DFT results

With r2SCAN, we obtain for MgTi2Ir3 (P4/mmm, tetragonal) a volume of 15 Å³ per atom.